First-principles data

formula  case  functional  nearest Mo neighbor distance of the Mn solute [Å]  Bader charge on the Mn solute atom [e]  Hirshfeld magnetic moment on the Mn solute atom [μB]  Voronoi cell volume of the Mn solute [Å^3]
Mn at the Σ17 (530)[001] symmetric tilt boundary in bcc Mo  site of lowest segregation energy, one solute atom per 0.87 nm²  r²SCAN  2.44  0.03  2.95  15.6